## gaseous Ni(OH)(dmap), name: (1-dimethylamino-2-propoxo)(hydroxo)nickel
G0W0@ωB97X-D3(BJ)//ωB97X-D3(BJ) results
remark: not checked against measurements
electron binding energy of occupied level 19, numbered downward from the highest with degenerate levels taken together: 12.9 eV
electron binding energy of occupied level 20, numbered downward from the highest with degenerate levels taken together: 13.2 eV
electron binding energy of occupied level 21, numbered downward from the highest with degenerate levels taken together: 13.2 eV
electron binding energy of occupied level 22, numbered downward from the highest with degenerate levels taken together: 13.3 eV
electron binding energy of occupied level 23, numbered downward from the highest with degenerate levels taken together: 13.3 eV
electron binding energy of occupied level 24, numbered downward from the highest with degenerate levels taken together: 13.7 eV

## gaseous Rh(iPr-amd)(CO), name: carbonyl(N,N'-diisopropylacetamidinato)rhodium
G0W0@ωB97X-D3(BJ)//ωB97X-D3(BJ) results
remark: not checked against measurements
electron binding energy of occupied level 19, numbered downward from the highest with degenerate levels taken together: 15.4 eV
electron binding energy of occupied level 20, numbered downward from the highest with degenerate levels taken together: 16.2 eV
electron binding energy of occupied level 21, numbered downward from the highest with degenerate levels taken together: 16.8 eV
electron binding energy of occupied level 22, numbered downward from the highest with degenerate levels taken together: 17.5 eV
electron binding energy of occupied level 23, numbered downward from the highest with degenerate levels taken together: 18.2 eV
electron binding energy of occupied level 24, numbered downward from the highest with degenerate levels taken together: 18.8 eV

## gaseous Fe(dmbd)(CO)3, name: tricarbonyl(2,3-dimethylbutadiene)iron
G0W0@ωB97X-D3(BJ)//ωB97X-D3(BJ) results
remark: not checked against measurements
electron binding energy of occupied level 19, numbered downward from the highest with degenerate levels taken together: 16.7 eV
electron binding energy of occupied level 20, numbered downward from the highest with degenerate levels taken together: 18.6 eV
electron binding energy of occupied level 21, numbered downward from the highest with degenerate levels taken together: 19.0 eV
electron binding energy of occupied level 22, numbered downward from the highest with degenerate levels taken together: 20.1 eV
electron binding energy of occupied level 23, numbered downward from the highest with degenerate levels taken together: 21.7 eV
electron binding energy of occupied level 24, numbered downward from the highest with degenerate levels taken together: 23.0 eV

## gaseous OMCTS, name: octamethylcyclotetrasiloxane
G0W0@ωB97X-D3(BJ)//ωB97X-D3(BJ) results
remark: not checked against measurements
electron binding energy of occupied level 19, numbered downward from the highest with degenerate levels taken together: 22.1 eV
electron binding energy of occupied level 20, numbered downward from the highest with degenerate levels taken together: 22.7 eV
electron binding energy of occupied level 21, numbered downward from the highest with degenerate levels taken together: 29.5 eV
electron binding energy of occupied level 22, numbered downward from the highest with degenerate levels taken together: 30.2 eV
electron binding energy of occupied level 23, numbered downward from the highest with degenerate levels taken together: 30.9 eV

## gaseous Nb(iPr)Cl4, name: tetrachloro(isopropyl)niobium
G0W0@ωB97X-D3(BJ)//ωB97X-D3(BJ) results
remark: not checked against measurements
electron binding energy of occupied level 19, numbered downward from the highest with degenerate levels taken together: 25.0 eV
electron binding energy of occupied level 20, numbered downward from the highest with degenerate levels taken together: 25.1 eV

## gaseous Rh(hfac)(CO)2, name: dicarbonyl(hexafluoroacetylacetonato)rhodium
G0W0@ωB97X-D3(BJ)//ωB97X-D3(BJ) results
remark: not checked against measurements
electron binding energy of occupied level 19, numbered downward from the highest with degenerate levels taken together: 17.1 eV
electron binding energy of occupied level 20, numbered downward from the highest with degenerate levels taken together: 17.8 eV
electron binding energy of occupied level 21, numbered downward from the highest with degenerate levels taken together: 18.7 eV
electron binding energy of occupied level 22, numbered downward from the highest with degenerate levels taken together: 18.7 eV
electron binding energy of occupied level 23, numbered downward from the highest with degenerate levels taken together: 19.7 eV
electron binding energy of occupied level 24, numbered downward from the highest with degenerate levels taken together: 20.1 eV

## gaseous WCl5(py), name: pentachloro(pyridine)tungsten
G0W0@ωB97X-D3(BJ)//ωB97X-D3(BJ) results
remark: not checked against measurements
electron binding energy of occupied level 19, numbered downward from the highest with degenerate levels taken together: 17.2 eV
electron binding energy of occupied level 20, numbered downward from the highest with degenerate levels taken together: 17.4 eV
electron binding energy of occupied level 21, numbered downward from the highest with degenerate levels taken together: 18.9 eV
electron binding energy of occupied level 22, numbered downward from the highest with degenerate levels taken together: 21.7 eV
electron binding energy of occupied level 23, numbered downward from the highest with degenerate levels taken together: 24.1 eV
electron binding energy of occupied level 24, numbered downward from the highest with degenerate levels taken together: 24.5 eV

## gaseous Ta(NtBu)(OH)2, name: (tert-butylimido)dihydroxotantalum
G0W0@ωB97X-D3(BJ)//ωB97X-D3(BJ) results
remark: not checked against measurements
electron binding energy of occupied level 19, numbered downward from the highest with degenerate levels taken together: 26.3 eV
electron binding energy of occupied level 20, numbered downward from the highest with degenerate levels taken together: 30.2 eV

## gaseous FeCl(CO)4, name: tetracarbonylchloroiron
G0W0@ωB97X-D3(BJ)//ωB97X-D3(BJ) results
remark: not checked against measurements
electron binding energy of occupied level 19, numbered downward from the highest with degenerate levels taken together: 17.6 eV
electron binding energy of occupied level 20, numbered downward from the highest with degenerate levels taken together: 19.7 eV
electron binding energy of occupied level 21, numbered downward from the highest with degenerate levels taken together: 20.2 eV
electron binding energy of occupied level 22, numbered downward from the highest with degenerate levels taken together: 23.4 eV
electron binding energy of occupied level 23, numbered downward from the highest with degenerate levels taken together: 35.8 eV

## gaseous LaCl2(NHtBu), name: (tert-butylamido)dichlorolanthanum
G0W0@ωB97X-D3(BJ)//ωB97X-D3(BJ) results
remark: not checked against measurements
electron binding energy of occupied level 19, numbered downward from the highest with degenerate levels taken together: 26.0 eV
electron binding energy of occupied level 20, numbered downward from the highest with degenerate levels taken together: 26.4 eV
electron binding energy of occupied level 21, numbered downward from the highest with degenerate levels taken together: 26.7 eV
electron binding energy of occupied level 22, numbered downward from the highest with degenerate levels taken together: 27.6 eV

## gaseous RhCp(OH2), name: aqua(cyclopentadienyl)rhodium
G0W0@ωB97X-D3(BJ)//ωB97X-D3(BJ) results
remark: not checked against measurements
electron binding energy of occupied level 19, numbered downward from the highest with degenerate levels taken together: 33.7 eV

## gaseous Ti(OtBu)4, name: tetrakis(tert-butoxo)titanium
G0W0@ωB97X-D3(BJ)//ωB97X-D3(BJ) results
remark: not checked against measurements
electron binding energy of occupied level 19, numbered downward from the highest with degenerate levels taken together: 29.6 eV

## gaseous SF4Br, name: bromotetrafluorosulfur
G0W0@ωB97X-D3(BJ)//ωB97X-D3(BJ) results
remark: not checked against measurements; a species has a lower, rearranged form
electron binding energy of occupied level 19, numbered downward from the highest with degenerate levels taken together: 37.3 eV
electron binding energy of occupied level 20, numbered downward from the highest with degenerate levels taken together: 38.3 eV
electron binding energy of occupied level 21, numbered downward from the highest with degenerate levels taken together: 40.0 eV

## gaseous RuH(PF3)4, name: hydridotetrakis(trifluorophosphine)ruthenium
G0W0@ωB97X-D3(BJ)//ωB97X-D3(BJ) results
remark: not checked against measurements
electron binding energy of occupied level 19, numbered downward from the highest with degenerate levels taken together: 19.7 eV
electron binding energy of occupied level 20, numbered downward from the highest with degenerate levels taken together: 22.8 eV
electron binding energy of occupied level 21, numbered downward from the highest with degenerate levels taken together: 38.6 eV
electron binding energy of occupied level 22, numbered downward from the highest with degenerate levels taken together: 40.1 eV

## gaseous ZrF2(NMe2)2, name: bis(dimethylamido)difluorozirconium
G0W0@ωB97X-D3(BJ)//ωB97X-D3(BJ) results
remark: not checked against measurements
electron binding energy of occupied level 19, numbered downward from the highest with degenerate levels taken together: 37.1 eV
electron binding energy of occupied level 20, numbered downward from the highest with degenerate levels taken together: 38.0 eV

## gaseous Si(tBu)F2, name: (tert-butyl)difluorosilicon
G0W0@ωB97X-D3(BJ)//ωB97X-D3(BJ) results
remark: not checked against measurements
electron binding energy of occupied level 19, numbered downward from the highest with degenerate levels taken together: 22.7 eV
electron binding energy of occupied level 20, numbered downward from the highest with degenerate levels taken together: 25.8 eV
electron binding energy of occupied level 21, numbered downward from the highest with degenerate levels taken together: 37.1 eV